Computed values

CuAg$_{2}$NaCl$_{6}$ (P1, #1) by r²SCAN+U → net magnetic moment 0.00 μB per atom
PuCrTlO$_{6}$ (P$\bar{3}$1c, #163) by HSE06 → calculated band gap 1.73 eV